Relaxed structures from a DFT study of a Ge vacancy near the interface of SiO2 on Si0.75Ge0.25(110) strained to Si

They can include metastable forms and reference structures, such as a clean host or a free molecule. Learned potentials proposed many of the starting structures, and made any amorphous part.

A periodic cell (Ge23H6O73Si128, charge +2), relaxed in HSE06:
230
Lattice="10.8886 0 0 0 11.5491 0 -0.1192 0.8476 31.2664" pbc="T T T"
Si 1.517 4.095 0.543
Si 1.511 0.323 0.633
Si 7.945 2.162 0.648
Si 7.969 6.082 0.645
Si 2.868 6.039 0.676
Si 1.471 7.903 0.656
Si 2.734 9.88 0.722
Si 2.91 2.207 0.785
Si 6.718 8.039 0.848
Si 8.073 9.944 0.802
Si 6.635 0.224 0.864
Si 6.699 4.136 0.853
Si 0.02 0.305 2.519
Si 9.505 2.202 2.47
Si 0.022 4.124 2.453
Si 9.499 6.026 2.492
Ge 0.016 7.955 2.576
Si 9.545 9.934 2.618
Si 4.034 6.05 2.714
Si 3.997 9.906 2.707
Si 5.349 0.25 2.793
Si 4.059 2.185 2.799
Ge 5.412 4.128 2.822
Ge 5.401 7.994 2.804
Si 8.158 2.19 4.464
Si 1.293 4.167 4.476
Si 8.192 6.043 4.523
Si 1.256 0.271 4.552
Si 6.77 0.294 4.63
Si 2.677 6.049 4.602
Si 1.306 7.942 4.607
Ge 8.182 9.914 4.598
Ge 2.623 2.211 4.652
Si 6.863 4.128 4.675
Si 6.833 7.952 4.683
Ge 2.662 9.891 4.653
Si 10.851 0.246 6.5
Ge 9.462 2.17 6.471
Ge -0.019 4.143 6.472
Si 4.089 6.045 6.505
Si 9.52 6.094 6.506
Si 10.859 7.992 6.535
Si 5.435 0.259 6.574
Ge 4.066 2.235 6.617
Si 5.495 4.167 6.572
Si 5.468 7.947 6.59
Si 4.087 9.882 6.594
Si 9.509 9.898 6.571
Ge 1.332 0.266 8.462
Si 6.767 0.274 8.489
Si 8.126 2.175 8.455
Si 1.295 4.145 8.473
Si 6.8 4.096 8.542
Ge 2.725 6.048 8.469
Ge 8.139 6.07 8.465
Si 1.304 7.96 8.461
Si 2.713 9.858 8.52
Si 8.14 9.922 8.48
Si 2.671 2.227 8.558
Si 6.769 8.03 8.578
Si 9.456 2.193 10.388
Si -0.032 4.077 10.399
Si 4.068 6.087 10.43
Si -0.003 8.043 10.418
Si 9.455 9.898 10.413
Si -0.019 11.81 10.433
Ge 5.39 11.81 10.443
Si 3.992 2.202 10.469
Ge 5.397 4.121 10.46
Si 5.41 7.991 10.483
Si 4.01 9.864 10.473
Si 8.134 2.173 12.327
Si 1.285 4.128 12.338
Si 2.649 2.184 12.372
Si 6.79 4.072 12.383
Ge 2.676 6.061 12.35
Ge 8.116 6.051 12.439
Si 1.27 7.984 12.404
Si 6.746 8.018 12.408
Si 2.675 9.887 12.4
Ge 8.155 9.918 12.404
Si 1.324 11.801 12.361
Si 6.749 11.839 12.402
Si 4.038 2.183 14.276
Ge 9.513 2.208 14.257
Si 0.025 4.123 14.304
Si 5.423 4.079 14.321
Ge 4.095 6.066 14.329
Si 9.605 6.06 14.28
Si 5.388 11.822 14.308
Si -0.017 8.001 14.368
Si 5.429 8.023 14.39
Si 4.013 9.906 14.371
Si 9.479 9.869 14.387
Ge 0.016 11.778 14.357
Ge 8.056 6.055 16.127
Si 1.477 4.091 16.153
Si 6.738 4.083 16.249
Si 6.729 11.825 16.24
Si 2.795 2.166 16.251
Ge 8.191 2.183 16.269
Si 2.732 6.034 16.268
Si 8.065 9.916 16.259
Si 1.37 11.846 16.328
Ge 1.309 7.97 16.378
Si 6.687 8.025 16.385
Si 2.72 9.915 16.376
Si 9.527 5.934 17.994
Si 0.196 4.189 18.06
Si 4.121 2.175 18.203
Si 9.67 2.324 18.174
Si 5.444 4.101 18.23
Si 4.039 5.981 18.21
Si 10.642 7.976 18.241
Si 9.407 9.982 18.165
Si 5.453 11.792 18.215
Si -0.022 11.813 18.252
Si 5.287 7.938 18.385
Si 4.005 9.972 18.389
O 8.549 5.492 19.237
H 3.179 2.181 19.359
O 8.638 2.754 19.375
O 1.037 4.343 19.472
O 3.096 5.967 19.546
O 6.455 11.735 19.508
O 6.388 4.079 19.577
O 8.54 10.127 19.552
O 0.868 11.59 19.606
O 3.121 10.276 19.746
O 6.095 7.675 19.803
Si 7.967 4.133 19.91
Si 1.908 5.331 20.43
Si 0.267 7.921 20.531
Si 7.434 10.873 20.464
Si 1.77 10.654 20.581
O 1.008 6.55 20.983
O 1.067 9.256 20.96
H 9.833 7.953 21.174
Si 6.12 8.198 21.338
O 6.65 9.723 21.275
O 8.319 4.202 21.448
O 8.087 11.908 21.507
O 2.495 4.51 21.666
O 1.951 11.462 21.947
O 4.643 8.226 22.005
O 7.014 7.234 22.294
O 3.078 2.101 22.565
O 4.944 3.97 22.555
Si 3.353 3.681 22.735
Si 8.735 4.626 22.933
Si 7.705 0.841 23.007
O 6.628 2.033 22.99
O 9.201 6.182 23.026
Si 2.075 0.982 23.157
O 9.951 3.714 23.439
Si 8.115 7.292 23.504
O 0.701 1.694 23.627
Si 6.085 3.427 23.582
Si 4.458 8.35 23.614
O 8.428 8.884 23.668
O 9.036 1.268 23.782
O 7.358 4.407 23.772
O 7.008 11.169 23.764
O 3.229 9.306 23.975
Si 10.207 2.293 24.176
O 4.115 6.882 24.219
O 5.841 8.921 24.246
O 2.943 4.047 24.264
Si 7.236 9.729 24.413
O 2.682 11.788 24.46
O 0.807 10.07 24.834
H 0.39 9.21 24.867
O 5.354 3.284 25.027
Si 2.401 10.275 24.974
O 7.846 6.865 25.062
Si 3.909 3.806 25.551
O 10.124 2.549 25.78
Si 3.618 6.707 25.753
O 2.017 6.965 25.87
O 7.599 9.961 25.967
O 10.306 7.16 26.146
O 9.074 4.891 26.342
O 4.016 5.239 26.3
Si 8.826 6.486 26.297
H 6.653 0.734 26.495
O 3.281 2.696 26.524
O 2.892 10.028 26.503
O 4.385 7.845 26.591
Si 0.822 7.048 26.948
Si 9.478 3.452 26.954
Si 6.775 10.916 26.998
O 5.329 10.272 27.215
Si 4.09 9.275 27.286
O 8.152 2.816 27.648
O 8.155 7.04 27.656
O 1.406 1.316 27.821
O 0.9 5.79 27.928
O 1.019 8.328 27.902
Si 2.675 2.299 27.951
O 10.503 3.604 28.2
O 7.504 10.914 28.442
O 9.895 12.047 28.578
O 2.196 3.645 28.721
O 9.698 9.449 28.737
Si 0.814 4.473 28.824
O 3.769 1.517 28.856
O 3.872 8.883 28.85
Si 7.485 3.367 29.013
O 7.408 4.963 28.976
Si 7.449 6.56 29.014
Si 0.567 12.134 28.982
O 5.965 2.856 29.121
O 5.944 7.15 29.115
Si 0.371 9.2 29.072
Si 8.949 10.837 29.098
O 1.132 10.627 29.166
Si 4.82 2.085 29.933
Si 4.777 7.993 29.854
O 8.335 2.923 30.338
O 8.333 6.993 30.322
O 0.685 1.336 30.419
O 0.567 4.853 30.383
O 0.492 8.525 30.538
O 3.794 6.988 30.669
O 8.853 10.923 30.708
O 5.515 0.921 30.816
O 4.014 3.063 30.944
O 5.51 8.999 30.888
H 3.581 10.743 30.869
H 5.586 5.028 31.022

A periodic cell (Ge23H6O73Si128, charge +1, net moment 1 μB), relaxed in HSE06:
230
Lattice="10.8886 0 0 0 11.5491 0 -0.1192 0.8476 31.2664" pbc="T T T"
Si 1.51 4.096 0.557
Si 1.51 0.324 0.655
Si 7.943 2.163 0.669
Si 2.862 6.04 0.691
Si 7.964 6.085 0.677
Si 1.462 7.902 0.678
Si 2.73 9.878 0.749
Si 2.907 2.21 0.805
Si 8.066 9.946 0.819
Si 6.626 0.226 0.881
Si 6.695 4.137 0.873
Si 6.711 8.041 0.868
Si 0.014 0.304 2.535
Si 9.504 2.204 2.488
Si 0.016 4.13 2.471
Si 9.486 6.027 2.546
Ge 0.008 7.952 2.6
Si 9.538 9.934 2.635
Si 4.026 6.05 2.729
Si 3.99 9.901 2.735
Si 5.34 0.25 2.81
Si 4.055 2.191 2.818
Ge 5.412 4.134 2.845
Ge 5.399 7.99 2.826
Si 8.156 2.194 4.481
Si 1.283 4.171 4.497
Si 1.252 0.267 4.569
Si 6.771 0.299 4.64
Si 2.671 6.05 4.621
Si 8.203 6.044 4.614
Si 1.289 7.935 4.638
Ge 8.176 9.911 4.617
Ge 2.615 2.213 4.672
Si 6.861 4.133 4.7
Si 6.829 7.945 4.707
Ge 2.654 9.883 4.682
Si 10.841 0.242 6.512
Ge 9.458 2.17 6.489
Ge 10.856 4.153 6.497
Si 4.083 6.047 6.524
Si 5.438 0.265 6.582
Ge 4.061 2.24 6.634
Si 5.489 4.168 6.593
Si 9.495 6.09 6.648
Si 5.475 7.942 6.62
Si 10.852 7.981 6.58
Si 4.103 9.884 6.607
Si 9.503 9.89 6.589
Ge 1.328 0.272 8.466
Si 6.772 0.255 8.494
Si 8.109 2.167 8.465
Si 1.277 4.163 8.492
Ge 2.708 6.066 8.481
Si 1.321 8.004 8.488
Si 2.731 9.877 8.517
Si 8.143 9.896 8.505
Si 2.651 2.235 8.564
Si 6.782 4.09 8.555
Si 6.787 7.988 8.6
Ge 8.195 6.012 8.756
Si 9.451 2.186 10.388
Si 10.798 4.086 10.403
Si 4.069 6.085 10.427
Si 0.008 8.043 10.431
Si 9.497 9.91 10.413
Si -0.023 11.819 10.434
Ge 5.392 11.811 10.443
Si 3.974 2.191 10.467
Ge 5.373 4.097 10.462
Si 5.405 7.996 10.481
Si 4.015 9.877 10.474
Ge 8.232 6 12.05
Si 8.117 2.168 12.317
Si 1.273 4.145 12.317
Ge 2.666 6.08 12.338
Si 2.637 2.193 12.367
Si 6.802 4.091 12.354
Si 1.299 8.034 12.385
Si 6.791 7.956 12.362
Si 2.704 9.908 12.412
Ge 8.155 9.893 12.376
Si 1.327 11.808 12.357
Si 6.757 11.823 12.396
Si 9.552 6.062 14.11
Ge 9.516 2.213 14.236
Si 4.051 2.193 14.253
Si 0.006 4.148 14.271
Si 5.441 4.087 14.289
Ge 4.102 6.067 14.307
Si -0.029 7.981 14.315
Si 5.466 8.005 14.349
Ge 0.007 11.773 14.341
Si 5.4 11.828 14.301
Si 4.052 9.902 14.357
Si 9.477 9.858 14.362
Ge 8.088 6.054 16.033
Si 1.471 4.099 16.117
Si 2.791 2.171 16.219
Si 6.75 4.096 16.219
Si 2.737 6.035 16.247
Si 8.066 9.91 16.237
Si 6.743 11.829 16.228
Ge 8.197 2.19 16.251
Ge 1.297 7.96 16.336
Si 2.723 9.901 16.344
Si 1.378 11.84 16.301
Si 6.699 8.008 16.36
Si 9.527 5.932 17.926
Si 0.199 4.193 18.027
Si 9.678 2.327 18.149
Si 9.408 9.984 18.14
Si 4.122 2.179 18.168
Si 5.454 4.101 18.196
Si 4.042 5.976 18.19
Si 10.64 7.972 18.207
Si -0.015 11.814 18.225
Si 5.448 11.789 18.19
Si 5.294 7.931 18.363
Si 4.001 9.964 18.363
O 8.526 5.489 19.158
H 3.19 2.193 19.333
O 8.659 2.756 19.368
O 1.037 4.348 19.447
O 3.116 5.95 19.542
O 8.541 10.137 19.532
O 6.434 11.727 19.502
O 6.388 4.062 19.556
O 0.868 11.595 19.59
O 3.122 10.273 19.73
O 6.09 7.67 19.796
Si 7.97 4.14 19.867
Si 1.907 5.33 20.406
Si 7.43 10.871 20.443
Si 0.265 7.919 20.492
Si 1.767 10.652 20.557
O 1.059 9.256 20.937
O 1.015 6.554 20.958
H 9.835 7.944 21.147
Si 6.121 8.196 21.325
O 6.662 9.717 21.268
O 8.327 4.249 21.407
O 8.077 11.906 21.494
O 2.47 4.505 21.658
O 1.939 11.454 21.935
O 4.646 8.231 22.002
O 7.007 7.235 22.298
O 4.922 3.966 22.537
O 3.057 2.097 22.56
Si 3.331 3.679 22.72
Si 8.725 4.636 22.903
Si 7.69 0.84 22.99
O 6.614 2.034 22.972
O 9.198 6.187 23.033
Si 2.054 0.974 23.144
O 9.93 3.71 23.416
Si 8.108 7.294 23.507
O 0.68 1.686 23.618
Si 6.071 3.43 23.558
Si 4.457 8.352 23.608
O 7.343 4.413 23.735
O 8.421 8.887 23.671
O 9.015 1.268 23.776
O 6.993 11.171 23.753
O 3.226 9.308 23.971
Si 10.187 2.295 24.164
O 4.107 6.886 24.216
O 2.931 4.045 24.254
O 5.834 8.923 24.252
Si 7.228 9.735 24.409
O 2.662 11.786 24.453
H 0.4 9.186 24.848
O 0.804 10.053 24.848
O 5.347 3.291 25.008
Si 2.398 10.273 24.973
O 7.841 6.869 25.069
Si 3.901 3.805 25.538
O 10.105 2.557 25.769
Si 3.611 6.709 25.751
O 2.011 6.972 25.875
O 7.598 9.975 25.959
O 10.3 7.16 26.155
O 9.061 4.895 26.349
O 4.005 5.237 26.289
Si 8.818 6.49 26.308
H 6.639 0.739 26.495
O 3.281 2.694 26.517
O 2.901 10.03 26.5
O 4.382 7.842 26.592
Si 9.471 3.455 26.956
Si 0.816 7.054 26.956
Si 6.775 10.922 26.998
O 5.336 10.266 27.219
Si 4.094 9.272 27.29
O 8.153 2.818 27.662
O 8.153 7.045 27.671
O 1.411 1.318 27.828
Si 2.68 2.302 27.95
O 0.898 5.794 27.933
O 1.014 8.331 27.911
O 10.509 3.605 28.192
O 7.512 10.927 28.435
O 9.901 12.054 28.592
O 2.201 3.652 28.711
O 9.699 9.458 28.748
Si 0.816 4.474 28.828
O 3.779 1.526 28.851
O 3.876 8.881 28.852
Si 7.487 3.371 29.031
O 7.422 4.968 28.986
Si 7.452 6.564 29.036
Si 0.574 12.138 28.995
O 5.963 2.871 29.133
O 5.943 7.148 29.127
Si 0.371 9.204 29.085
Si 8.95 10.846 29.11
O 1.137 10.629 29.168
Si 4.818 2.093 29.944
Si 4.776 7.993 29.867
O 8.33 6.996 30.347
O 0.698 1.337 30.429
O 8.333 2.921 30.353
O 0.57 4.847 30.386
O 0.491 8.532 30.55
O 3.785 6.994 30.676
O 8.839 10.931 30.716
O 5.516 0.929 30.821
O 3.999 3.065 30.947
O 5.511 9 30.896
H 3.572 10.739 30.891
H 5.588 5.029 31.035

A periodic cell (Ge23H6O73Si128), relaxed in HSE06:
230
Lattice="10.8886 0 0 0 11.5491 0 -0.1192 0.8476 31.2664" pbc="T T T"
Si 1.51 4.045 0.558
Si 1.502 0.267 0.67
Si 7.941 2.103 0.667
Si 2.859 5.992 0.702
Si 7.966 6.027 0.665
Si 1.456 7.85 0.703
Si 2.901 2.151 0.8
Si 2.725 9.822 0.773
Si 8.069 9.883 0.831
Si 6.626 0.161 0.869
Si 6.692 4.078 0.868
Si 6.712 7.98 0.881
Si 9.493 2.125 2.496
Si 0.013 4.052 2.457
Si 9.489 5.954 2.509
Si 0.012 0.227 2.553
Ge 0.005 7.883 2.629
Si 4.031 5.991 2.734
Si 9.529 9.861 2.656
Si 5.347 0.173 2.805
Si 4.06 2.11 2.804
Ge 5.401 4.061 2.833
Ge 5.405 7.928 2.843
Si 3.989 9.83 2.755
Si 8.136 2.106 4.493
Si 1.311 4.08 4.458
Si 8.194 5.958 4.544
Si 1.26 0.176 4.585
Si 2.677 5.978 4.627
Ge 8.177 9.832 4.644
Si 6.749 0.2 4.662
Ge 2.625 2.117 4.656
Si 6.846 4.054 4.683
Si 1.288 7.857 4.678
Si 6.831 7.862 4.727
Ge 2.669 9.788 4.716
Ge 0.002 4.068 6.433
Ge 9.464 2.095 6.484
Si 4.076 5.98 6.545
Si 9.497 5.978 6.516
Si 10.851 11.716 6.53
Ge 4.065 2.145 6.618
Si 5.471 4.083 6.577
Si 10.832 7.883 6.618
Si 9.51 9.813 6.62
Si 5.394 11.69 6.605
Si 5.535 7.824 6.693
Si 4.071 9.73 6.687
Si 8.084 2.062 8.445
Si 1.286 4.067 8.447
Si 2.677 2.185 8.548
Si 6.805 4.016 8.489
Ge 2.673 6.009 8.501
Si 8.15 9.801 8.541
Si 6.757 11.699 8.496
Ge 1.353 11.756 8.482
Si 2.63 9.728 8.598
Ge 8.447 5.747 8.678
Si 1.134 7.841 8.658
Si 6.941 7.789 8.657
Si 10.571 4.256 10.149
Si 9.47 2.183 10.332
Ge 5.449 4.145 10.443
Si 4.077 6.09 10.428
Si -0.025 11.819 10.431
Ge 5.37 11.813 10.442
Si 4.009 2.236 10.458
Si 5.471 7.966 10.492
Si 4.036 9.833 10.48
Si 9.487 9.914 10.465
Si 10.582 7.849 10.698
Ge 8.493 6.383 12.147
Si 1.13 4.251 12.158
Si 2.581 2.319 12.302
Si 8.147 2.295 12.268
Si 6.989 4.327 12.265
Ge 2.631 6.117 12.319
Si 1.355 11.867 12.335
Si 6.746 0.416 12.389
Si 1.267 8.074 12.442
Si 6.797 8.081 12.427
Si 2.696 9.938 12.406
Ge 8.129 10.041 12.41
Si 4.058 2.343 14.175
Ge 9.532 2.295 14.204
Si 0.005 4.245 14.219
Si 5.527 4.217 14.191
Si 5.372 0.395 14.277
Ge 4.101 6.14 14.283
Si 9.57 6.178 14.272
Ge 0.031 11.856 14.326
Si 0.006 8.075 14.414
Si 5.446 8.1 14.369
Si 9.491 9.947 14.377
Si 4.045 9.992 14.357
Si 1.469 4.186 16.074
Ge 8.073 6.14 16.132
Si 2.825 2.286 16.175
Ge 8.211 2.271 16.222
Si 6.753 4.17 16.183
Si 2.749 6.11 16.239
Si 8.062 10.001 16.239
Si 6.734 11.924 16.207
Si 1.408 11.947 16.286
Ge 1.344 8.063 16.392
Si 6.69 8.099 16.376
Si 2.748 10.009 16.358
Si 0.206 4.268 17.997
Si 9.531 6.006 17.987
Si 4.132 2.262 18.144
Si 9.693 2.396 18.125
Si 9.419 10.061 18.134
Si 5.472 4.173 18.161
Si 4.056 6.042 18.177
Si 10.652 8.048 18.228
Si 0.007 11.889 18.21
Si 5.466 11.873 18.186
Si 5.292 8.008 18.359
Si 4.023 10.051 18.366
H 3.184 2.277 19.295
O 8.624 5.557 19.294
O 8.687 2.814 19.361
O 1.064 4.405 19.413
O 6.427 4.146 19.508
O 3.152 5.994 19.549
O 8.564 10.21 19.539
O 6.454 11.802 19.502
O 0.872 11.647 19.589
O 3.143 10.353 19.738
O 6.089 7.723 19.793
Si 7.995 4.184 19.883
Si 1.928 5.374 20.388
Si 7.437 10.93 20.438
Si 0.283 7.971 20.502
Si 1.778 10.706 20.549
O 1.039 6.598 20.948
O 1.093 9.302 20.942
H 9.875 7.995 21.201
Si 6.127 8.246 21.318
O 6.668 9.768 21.259
O 8.265 4.204 21.449
O 8.075 11.95 21.511
O 2.475 4.533 21.644
O 1.94 11.493 21.94
O 4.657 8.277 22.01
O 7.01 7.277 22.289
O 3.06 2.126 22.576
O 4.922 3.992 22.552
Si 3.326 3.711 22.717
Si 8.702 4.633 22.92
Si 7.683 0.858 23.009
O 6.594 2.039 23.01
O 9.18 6.185 23.018
Si 2.057 1 23.152
O 9.922 3.724 23.434
Si 8.109 7.307 23.499
O 0.679 1.706 23.625
Si 6.057 3.442 23.581
Si 4.467 8.373 23.616
O 8.434 8.896 23.681
O 9.008 1.285 23.797
O 7.334 4.417 23.779
O 7.002 11.177 23.769
O 3.242 9.331 23.991
Si 10.186 2.308 24.173
O 2.913 4.077 24.25
O 4.108 6.902 24.211
O 5.847 8.929 24.269
Si 7.241 9.741 24.422
O 2.66 11.806 24.463
H 0.415 9.194 24.859
O 0.811 10.064 24.854
O 5.318 3.298 25.024
Si 2.404 10.292 24.987
O 7.844 6.872 25.06
Si 3.869 3.815 25.541
Si 3.597 6.717 25.741
O 10.12 2.559 25.779
O 1.996 6.98 25.852
O 7.612 9.975 25.973
O 10.29 7.148 26.168
O 9.05 4.884 26.349
O 3.981 5.247 26.291
Si 8.806 6.48 26.306
H 6.654 0.729 26.539
O 3.24 2.696 26.506
O 2.9 10.046 26.517
O 4.363 7.846 26.59
Si 9.466 3.447 26.962
Si 0.816 7.032 26.953
Si 6.782 10.905 27.023
O 5.338 10.253 27.222
Si 4.087 9.271 27.302
O 8.152 2.792 27.655
O 8.123 7.024 27.662
O 1.399 1.286 27.834
Si 2.669 2.273 27.945
O 0.921 5.751 27.9
O 1.024 8.291 27.927
O 10.498 3.596 28.202
O 7.512 10.88 28.462
O 9.898 12.009 28.602
O 2.195 3.614 28.721
O 9.705 9.413 28.748
O 3.784 1.489 28.818
Si 0.819 4.452 28.826
O 3.877 8.868 28.861
Si 7.481 3.335 29.027
O 7.403 4.931 28.962
Si 7.428 6.528 29.026
Si 0.572 12.097 29.004
O 5.961 2.823 29.123
O 5.918 7.109 29.116
Si 0.376 9.164 29.101
Si 8.955 10.796 29.128
O 1.14 10.589 29.168
Si 4.816 2.04 29.932
Si 4.763 7.958 29.874
O 8.329 2.886 30.345
O 8.313 6.955 30.327
O 0.693 1.288 30.439
O 0.576 4.838 30.376
O 0.488 8.495 30.564
O 3.763 6.958 30.667
O 8.857 10.866 30.732
O 5.515 0.873 30.803
O 3.986 3.002 30.93
O 5.51 8.946 30.908
H 3.567 10.683 30.915
H 5.598 4.965 31.017

A periodic cell (Ge23H6O73Si128, net moment 2 μB), relaxed in HSE06:
230
Lattice="10.8886 0 0 0 11.5491 0 -0.1192 0.8476 31.2664" pbc="T T T"
Si 1.53 4.08 0.556
Si 1.528 0.303 0.664
Si 7.968 2.144 0.668
Si 2.885 6.024 0.694
Si 7.992 6.067 0.667
Si 1.486 7.885 0.683
Si 2.924 2.191 0.803
Si 2.755 9.86 0.754
Si 8.089 9.924 0.826
Si 6.652 0.206 0.873
Si 6.72 4.119 0.875
Si 6.734 8.019 0.877
Si 0.042 0.278 2.548
Si 9.53 2.179 2.488
Si 0.043 4.106 2.462
Si 9.516 6.004 2.518
Ge 0.035 7.932 2.601
Si 9.56 9.911 2.642
Si 4.054 6.03 2.728
Si 4.018 9.88 2.737
Si 5.371 0.227 2.803
Si 4.082 2.163 2.81
Ge 5.434 4.11 2.844
Ge 5.426 7.971 2.837
Si 8.18 2.171 4.481
Si 1.327 4.138 4.475
Si 1.288 0.236 4.583
Si 6.796 0.275 4.64
Si 2.705 6.028 4.622
Si 8.231 6.018 4.568
Si 1.322 7.914 4.638
Ge 8.2 9.887 4.625
Ge 2.652 2.181 4.667
Si 6.884 4.11 4.695
Si 6.858 7.915 4.717
Ge 2.699 9.851 4.695
Si -0.025 0.222 6.519
Ge 9.482 2.152 6.489
Ge 0.012 4.129 6.455
Si 4.119 6.026 6.53
Si 5.455 0.237 6.579
Ge 4.089 2.221 6.638
Si 5.524 4.146 6.602
Si 9.524 6.05 6.564
Si -0.015 7.952 6.565
Si 4.155 9.836 6.626
Si 9.529 9.865 6.597
Si 5.556 7.889 6.673
Ge 1.351 0.264 8.474
Si 8.107 2.126 8.458
Si 1.276 4.146 8.478
Si 6.839 4.084 8.547
Ge 2.718 6.049 8.473
Si 1.335 7.992 8.486
Si 2.749 9.861 8.515
Si 8.16 9.856 8.514
Si 6.779 11.761 8.494
Si 2.662 2.242 8.553
Si 6.925 7.865 8.652
Ge 8.455 5.87 8.754
Si 10.592 4.311 10.237
Si -0.036 0.311 10.428
Si 9.461 2.241 10.363
Si 4.076 6.086 10.426
Si 0.005 8.052 10.421
Si 9.507 9.931 10.421
Ge 5.383 11.817 10.441
Si 3.982 2.216 10.462
Ge 5.409 4.116 10.458
Si 5.453 7.97 10.486
Si 4.044 9.851 10.469
Si 1.146 4.228 12.207
Si 8.112 2.206 12.295
Si 2.569 2.279 12.322
Ge 8.178 6.048 12.259
Ge 2.638 6.093 12.322
Si 1.331 11.839 12.338
Si 6.78 4.116 12.397
Si 6.757 7.98 12.428
Si 1.283 8.053 12.387
Si 2.697 9.925 12.399
Ge 8.139 9.911 12.377
Si 6.755 11.853 12.39
Si 3.984 2.231 14.234
Ge 9.506 2.241 14.218
Si -0.018 4.189 14.244
Si 9.511 6.092 14.241
Si 5.397 4.097 14.3
Ge 4.069 6.087 14.304
Si -0.047 8.004 14.33
Ge 0 11.801 14.326
Si 5.364 11.874 14.281
Si 5.412 8.049 14.373
Si 4.018 9.943 14.365
Si 9.465 9.887 14.36
Si 1.438 4.124 16.101
Ge 8.049 6.082 16.135
Si 2.757 2.195 16.22
Ge 8.182 2.216 16.235
Si 6.721 4.112 16.224
Si 2.709 6.056 16.247
Si 8.04 9.94 16.23
Si 6.715 11.864 16.214
Ge 1.284 7.993 16.34
Si 1.343 11.87 16.308
Si 6.664 8.042 16.373
Si 2.695 9.941 16.351
Si 0.172 4.217 18.023
Si 9.496 5.956 17.997
Si 9.655 2.347 18.142
Si 9.381 10.003 18.136
Si 4.098 2.203 18.167
Si 5.435 4.122 18.196
Si 4.023 5.998 18.184
Si 10.625 7.998 18.213
Si -0.046 11.833 18.229
Si 5.43 11.816 18.183
Si 5.265 7.961 18.359
Si 3.98 9.994 18.358
H 3.168 2.204 19.334
O 8.569 5.514 19.291
O 8.629 2.769 19.361
O 1.033 4.359 19.437
O 3.111 5.967 19.55
O 8.514 10.145 19.534
O 6.411 11.746 19.505
O 6.377 4.104 19.555
O 0.832 11.605 19.602
O 3.104 10.304 19.731
O 6.067 7.693 19.793
Si 7.954 4.143 19.895
Si 1.897 5.341 20.398
Si 7.406 10.886 20.438
Si 0.258 7.936 20.491
Si 1.748 10.668 20.555
O 1.003 6.564 20.955
O 1.058 9.267 20.953
H 9.835 7.962 21.162
Si 6.104 8.212 21.319
O 6.643 9.734 21.277
O 8.27 4.167 21.453
O 8.058 11.918 21.494
O 2.461 4.515 21.656
O 1.93 11.467 21.937
O 4.633 8.245 22.008
O 6.988 7.244 22.292
O 4.917 3.976 22.549
O 3.055 2.108 22.569
Si 3.322 3.692 22.719
Si 8.704 4.617 22.918
Si 7.681 0.845 22.991
O 6.594 2.028 22.991
O 9.174 6.172 23.006
Si 2.053 0.98 23.145
O 9.928 3.719 23.437
Si 8.1 7.29 23.49
O 0.677 1.69 23.623
Si 6.058 3.428 23.572
Si 4.457 8.357 23.613
O 8.421 8.881 23.659
O 9.009 1.278 23.771
O 7.334 4.403 23.776
O 7 11.171 23.763
O 3.227 9.309 23.988
Si 10.185 2.296 24.168
O 4.114 6.887 24.218
O 2.918 4.058 24.254
O 5.836 8.925 24.258
Si 7.235 9.73 24.406
O 2.662 11.79 24.455
H 0.406 9.191 24.871
O 0.808 10.059 24.867
O 5.327 3.284 25.018
Si 2.402 10.28 24.985
O 7.85 6.865 25.056
Si 3.884 3.805 25.54
Si 3.61 6.709 25.749
O 10.112 2.546 25.774
O 2.009 6.969 25.86
O 7.616 9.961 25.956
O 10.304 7.157 26.152
O 9.072 4.89 26.344
O 3.998 5.237 26.292
Si 8.822 6.485 26.299
H 6.67 0.726 26.506
O 3.261 2.692 26.512
O 2.911 10.042 26.511
O 4.375 7.841 26.595
Si 9.479 3.45 26.958
Si 0.823 7.044 26.951
Si 6.796 10.905 27.001
O 5.351 10.257 27.209
Si 4.102 9.273 27.296
O 8.161 2.81 27.657
O 8.152 7.039 27.657
O 1.415 1.307 27.835
O 0.911 5.778 27.919
O 1.033 8.317 27.908
Si 2.684 2.291 27.953
O 10.516 3.601 28.193
O 7.529 10.895 28.439
O 9.911 12.033 28.595
O 2.209 3.64 28.715
O 9.719 9.436 28.744
O 3.795 1.514 28.838
Si 0.826 4.467 28.829
O 3.895 8.885 28.859
Si 7.496 3.362 29.028
O 7.426 4.958 28.966
Si 7.457 6.555 29.026
Si 0.584 12.121 29.003
O 5.973 2.859 29.122
O 5.949 7.141 29.114
Si 0.391 9.187 29.088
Si 8.967 10.819 29.115
O 1.152 10.613 29.163
Si 4.833 2.077 29.938
Si 4.79 7.985 29.872
O 8.347 2.915 30.344
O 8.341 6.984 30.328
O 0.707 1.315 30.437
O 0.585 4.846 30.382
O 0.516 8.514 30.548
O 3.797 6.98 30.667
O 8.862 10.899 30.718
O 5.541 0.914 30.807
O 4.011 3.045 30.937
O 5.533 8.981 30.902
H 3.59 10.728 30.89
H 5.621 5.006 31.03
